Simulation summary

crystal & symmetry & case & method & remark & result \\
\hline
rock-salt zirconium(III) nitride & - & - & HISS & - & density of states within about 0.4 eV of the Fermi level 0.268 states/eV per atom \\
Lu$_{2}$Zr$_{2}$O$_{7}$ & C2/m, no. 12 & - & EV93 & - & hole mass (harmonic mean over directions) 2.019 m_e \\
HCrO$_{2}$ & Cc, no. 9 & - & MS-PBEl & - & largest spin moment on one atom 2.817 μB \\
Rh$_{8}$Al (1 1 0) surface & I4/mmm, no. 139 & slab thickness = 5.7 Å & DFT (PBEsol) & - & surface energy 2.60 J/m2 \\
Ta5W3 & P4/mmm & (110) surface, 6.8 Å film & optB88-vdW & doubtful: it includes the strain energy of another functional's geometry & surface energy 3.02 J/m2 \\
V2Pd3Au3 & Fmmm & - & HSEsol & - & net magnetic moment 0.69 μB/atom \\
ordered Sc$_{0.5}$Al$_{0.5}$N & C2/m, no. 12 & phosphorus incorporated on the nitrogen sublattice ($\mathrm{P_{N}}$) (site 1 of 4), 1 out of 16 & DFT-LDA & doubtful: it includes the strain energy of another functional's geometry & substitution energy 4.78 eV \\
BaRh2P2 & I4/mmm & Ni substituting for Rh, 1 in 10 & N12 & - & density of states within about 0.4 eV of the Fermi level 0.690 states/eV per atom \\
MnIr$_{4}$ (1 1 0) surface & I4/m, no. 87 & slab thickness = 4.2 Å & HISS & not the ground state & theoretical band gap 0.00 eV \\
VSn$_{2}$ (1 0 1) surface & I4/mcm, no. 140 & slab thickness = 8.3 Å & DFT (PBEsol) & - & work function 4.40 eV \\
TiCo$_{4}$Ni & F-43m, no. 216 & - & PET-OMat-S (machine-learned potential) & - & volume 11.9 Å³/atom \\
ScAgGa (10-10) surface & P-62m, no. 189 & slab thickness = 12.8 Å & r2SCAN meta-GGA & - & surface energy 1.45 J/m2 \\
Zr$_{2}$Ti$_{3}$NbN$_{6}$ & Pmm2, no. 25 & neutral titanium monovacancy ($\mathrm{V_{Ti}}$) (site 1 of 3), 48-atom supercell, referenced to the pure elements & r2SCAN+rVV10 & - & formation energy 2.43 eV \\
CaYO4 & Cm & (010) surface, 7.5 Å film & DFT-LDA & doubtful: it includes the strain energy of another functional's geometry & surface energy 1.15 J/m2 \\
AcZnPO & P4/nmm, no. 129 & sulfur incorporated on the phosphorus sublattice ($\mathrm{S_{P}}$), 1 out of 8 & BEEF-vdW & doubtful & substitution energy -0.46 eV \\
PtTiNb$_{2}$S$_{8}$ & P3m1, no. 156 & tungsten incorporated on the niobium sublattice ($\mathrm{W_{Nb}}$) (site 2 of 2), 1 out of 8 & PET-MAD-S 1.6 (machine-learned potential) & doubtful: it includes the strain energy of another functional's geometry & substitution energy 1.78 eV \\